formula & symmetry & case & functional & remark & result \\
\hline
amorphous Al2O3 with 7.2 OH per nm² & - & reaction MoCl5 → MoCl4* + Cl* at a full inhibitor layer of benzotriazole (bound by benzotriazole + OH* → C6H4N3* + H2O; 3.6 per nm²), 1.11 nm² cell, gas at 10 Pa & transition-state theory on r2SCAN+rVV10 & not checked against measurements; a structure isn't fully relaxed; from a constrained structure, not a true saddle; one patch of a glass that a learned potential made; the slab has a lower form; the top may be a constrained point on the way into the layer; with estimated vibrations & log10 of the prefactor of the reaction from the adsorbed state in s⁻¹ (400 °C) 10.3; log10 of the rate constant of the reaction from the adsorbed state in s⁻¹ (400 °C) -16.9 \\
oxygen vacancy in amorphous In–Ga–Zn–O (In:Ga:Zn = 3:2:1) & - & E$_F$ at the CBM, referenced to ½O$_2$ & r²SCAN & a learned potential made the glass; not checked against measurements; some of its traps are shallow in r2SCAN, and may ionise in a larger cell & standard deviation over sites of the formation energy (charge 0) 0.38 eV \\
the gas-phase dissociation InMe2(O2CH) → InMe(O2CH) + CH3 & - & - & CCSD(T)//ωB97X-D3(BJ) & not checked against measurements & bond dissociation energy at 0 K 2.80 eV \\
bond cleavage in SiH$_3$N(CH$_3$)$_2$* yielding N(CH$_3$)$_2$* and SiH$_3$* on a hexagonal MoSi$_2$(10$\bar{1}$1) surface terminated by Si atoms & - & - & optB88-vdW//rev-vdW-DF2 & the same calculation in rev-vdW-DF2 missed its lab check & activation barrier from the adsorbed reactant 0.54 eV; energy of the transition state relative to the gas-phase reactant -0.22 eV \\
amorphous InGaZnO$_4$ with a surface OH density of 6.9 nm⁻² & - & surface Ga atom (bonded to 3 O, and to O of the adsorbate; 1.1 Å below the adsorbate-free surface's top heavy atom) beside the adsorbed product of the step O-GaEt2* + H2O → O-GaEt(OH)* + C2H6 (earlier: GaEt3 binds at O-H and loses Et as C2H6), 0.86 nm⁻² coverage & HSE06 ΔSCF on r2SCAN+rVV10 geometries & its lab check passed, but had no case like this; one small patch, and a learned potential made the glass; the surface is metastable, as it has a lower form; its calibration, in a metal, may not carry over; the product may have lower forms & core-level Ga 2p3/2 binding energy (from the vacuum level of the adsorbate-free surface, calibrated to one measured line) 1122.69 eV \\
the aqueous cleavage of the Ge-O bond of Ge(OH)3-OH by HF2⁻ & - & 3 further explicit waters, etchant at 1 mol/L, associative path & PBE0-D3(BJ)/SMD//B3LYP-D4 & this method missed its lab check & Gibbs energy of the product complex relative to the separated reactants (25 °C) -6.3 kJ/mol \\
Ru(0001) with a terrace Cl density of 4.0 per nm² & - & etch step *RuO + *Cl → RuOCl(g) (the Ru is an adatom, and takes Cl from the terrace), 1.01 nm² surface cell & transition-state theory on r2SCAN+rVV10 & not checked against measurements; a higher saddle may lie on the way; the products lie above the transition state & log10 of the rate constant of crossing the barrier in s⁻¹ (25 °C) 5.8; log10 of the rate constant of crossing the barrier in s⁻¹ (250 °C) 8.7; log10 of the rate constant of crossing the barrier in s⁻¹ (600 °C) 10.3 \\
reaction Ti(CH3CH(CH3)O)* → Ti(CH3C(CH3)O)* + H* on Si-terminated C54-TiSi2(111) & - & - & harmonic transition-state theory on r2SCAN+rVV10//rev-vdW-DF2 & the same calculation in rev-vdW-DF2 missed its lab check on barriers; the barrier may be too low, as DFT didn't follow the whole path; the saddle is mainly another motion than the bond's breaking & log10 of the forward rate constant in s⁻¹ (200 °C) 2.3; log10 of the forward rate constant in s⁻¹ (300 °C) 4.2; log10 of the forward rate constant in s⁻¹ (400 °C) 5.5; log10 of the backward rate constant in s⁻¹ (300 °C, per site at unit coverages) 8.7 \\
decomposition of surface-bound CH$_3$CH$_2$CH$_2$CH$_3$ to surface-bound CH$_3$CH$_2$CH$_2$CH$_2$ and hydrogen adatom on Co(0001) & - & - & rev-vdW-DF2 & this method missed its lab check & activation barrier from the adsorbed reactant 0.87 eV; energy of the transition state relative to the gas-phase reactant 0.42 eV \\
bcc Mo(110) / about 10 Å of melt-quenched Ta / bcc Mo(110) junction & - & 2-sample average of small cells, stacking order bottom to top, parallel close-packed rows & r²SCAN & this method missed its lab check; a learned potential made the glass; the film has at least partly crystallized; it has moments that may be an artifact & rigid work of separation (at the weakest rigid cut) 4.89 J/m²; relaxed work of separation (at the weakest rigid cut) 4.61 J/m² \\
H$_3$PO$_4$-aided reaction of Si(NH$_2$)$_3$-NHSiF$_3$ (SiN cluster model) with liquid water to break the Si-N bond & - & associative pathway, 3 additional explicit waters, etchant concentration 1 mol/L & r2SCAN-D4/SMD//B3LYP-D4 & this method missed its lab check & Gibbs energy of the fifth intermediate relative to the separated reactants (adduct, 25 °C) -18.2 kJ/mol; Gibbs energy of the sixth transition state relative to the separated reactants (Si-N breaks, 25 °C) -5.1 kJ/mol; Gibbs energy of the product complex relative to the separated reactants (25 °C) -98.3 kJ/mol \\
diamond cubic silicon & - & $\mathrm{C_{Si}}$-$\mathrm{Zn_{Si}}$ associate, charge -1, spin 1/2, about Cs symmetry, nucleus: C with 3 Si at 1.93 to 1.94 Å and 1 Zn at 2.12 Å, part of the defect, 3.99 Å from the atom with the most spin & HSE & - & principal ¹³C hyperfine value (smallest in size) -0.99 MHz; principal ¹³C hyperfine value (middle in size) -4.17 MHz; principal ¹³C hyperfine value (largest in size) -4.50 MHz; core-polarization part of the isotropic ¹³C hyperfine coupling -0.72 MHz \\
the gas-phase dissociative electron attachment e⁻ + iPrOH → CH3CH(CH2)OH + H⁻ & - & parent molecule: isopropanol & r2SCAN-D4//ωB97X-D3(BJ) & not checked against measurements & thermochemical threshold energy at 0 K 3.43 eV \\
gas-phase dissociative ionization e⁻ + Mn(MeCp)(CO)2 → Mn(MeCp)(CO)⁺ + CO + 2 e⁻ & - & - & PBE0-D3(BJ)//ωB97X-D3(BJ) & not checked against measurements; a ground state's spin is unsure & thermochemical threshold energy at 0 K 7.22 eV \\
rhombohedral lithium tantalate & R3c & LiNbO$_3$-type phase, stretched in the [2$\bar{1}$$\bar{1}$0] direction under uniaxial stress conditions & r²SCAN & - & transverse strain (along [01-10], at 1% tensile strain) -0.1 %; transverse strain (along [01-10], at 2.5% tensile strain) -0.2 %; transverse strain (along [01-10], at 5% tensile strain) -0.3 %; transverse strain (along [01-10], at 7.5% tensile strain) -0.4 %; transverse strain (along [01-10], at 8.1% tensile strain) -0.4 %; transverse strain (along [01-10], at 8.8% tensile strain) -0.3 % \\
trigonal intermetallic Pd$_2$Al$_3$ & P$\bar{3}$m1 & disorder due to antisite defects, long-range order parameter S = 0.00, with 1 fully ordered and 0 fully disordered, static lattice, directionally averaged & LDA + Kubo-Greenwood on PBEsol geometries & not checked against measurements; the lattice partly rebuilt itself on relaxing; a cell changed shape, which a film might not allow; not fully relaxed & residual resistivity 113 μΩ cm \\
alpha-quartz silicon dioxide & P3$_2$21 & $\mathrm{B_{Si}}$-$\mathrm{P_{Si}}$ associate, charge -1, spin 1/2, about C1 symmetry, nucleus: B with 4 O at 1.46 to 1.49 Å, part of the defect, 2.83 Å from the atom with the most spin & PBEsol on HSE06 geometries & this charge is never the stable one & isotropic ¹¹B hyperfine coupling a -4.27 MHz; axial ¹¹B hyperfine coupling b (A∥ = a + 2b) 1.29 MHz; quadrupole coupling eQVzz/h of ¹¹B 0.30 MHz; net spin on the atom (in its Voronoi cell) 0.000 electrons \\
La-doped wurtzite AlN with La on 16.7% of cation sites & - & (0001) thin film under +1% biaxial strain, one quasirandom Al$_{40}$La$_8$N$_{48}$ supercell & GGA-PBEsol & the same calculation in r2SCAN+rVV10 missed its lab check & optical permittivity perpendicular to c 5.65; optical permittivity along c 5.76 \\
bilayer of α-In2Se3-type In2S3 (fourfold side down) in AbBcA BaAcB stacking & - & anion positions in capital letters, lowest atomic plane first & DFT-LDA & not checked against measurements; rough, as the gap is nearly or fully closed; a layer's own planes slip at some shifts, so it may keep its form only by symmetry & valence band maximum relative to the vacuum above -7.172 eV; conduction band minimum relative to the vacuum above -7.212 eV \\
baddeleyite (zirconium oxide) & - & $\mathrm{Ca_{Zr}}$ defect, net magnetization 0 μB (q = 0), 1 μB (q = -1) & HISS & one charge is never the lowest (negative U); the carrier changes its orbital on the way; one vibration describes it poorly; the host also self-traps holes; such barriers missed their lab check, and real ones can be far lower & classical capture barrier from the configuration-coordinate curves (hole capture at charge -1) 0.83 eV \\
amorphous multicomponent oxide with In, Ga and Zn cations in a mole ratio of 1:3:2 & - & O atom (bonded to 1 In, 1 Ga and 2 Zn at 1.88 to 2.28 Å), pristine, quenched model 5 & r2SCAN with semicore states & such values missed their lab check; a learned potential made the glass & quadrupole coupling C_Q of ¹⁷O -1.66 MHz \\
rupture of the Si–O bond of the HSQ model compound SiH$_2$(OSiH$_3$)–OSiH$_3$ by the OH⁻ anion in aqueous media & - & associative pathway, 3 additional explicit waters, etchant concentration 1 mol/L & DLPNO-CCSD(T)/CBS//B3LYP-D4 plus ωB97M-V/SMD solvation & this method missed its lab check; the change with temperature is unreliable & log10 of the Eyring rate per bond in s⁻¹ (80 °C, 1 mol/L of etchant) 4.2 \\
bare NiAl(110) surface & - & etch step CH3F(g) → CH3 (on 1 Al and 2 Ni) + F (on 1 Al) (CH3F breaking its C-F bond), 0.92 nm² surface cell & transition-state theory on rev-vdW-DF2//r2SCAN+rVV10 & not checked against measurements & log10 of the rate of crossing the barrier in s⁻¹ (from the gas at 1 Torr, per free site, 25 °C) -3.9; log10 of the rate of crossing the barrier in s⁻¹ (from the gas at 1 Torr, per free site, 250 °C) -0.7; log10 of the rate of crossing the barrier in s⁻¹ (from the gas at 1 Torr, per free site, 600 °C) 1.3; log10 of the rate constant of crossing the barrier in s⁻¹ (from the adsorbed state, 25 °C) 3.0; log10 of the rate constant of crossing the barrier in s⁻¹ (from the adsorbed state, 250 °C) 7.5 \\
dissociative attachment process e + ZrCl(NH$_2$)$_2$ → Cl + Zr(NH$_2$)$_2$⁻ in the gas phase & - & - & B2GP-PLYP-D3(BJ)//ωB97X-D3(BJ) & not checked against measurements; spin-contaminated & thermochemical threshold energy at 0 K 5.05 eV \\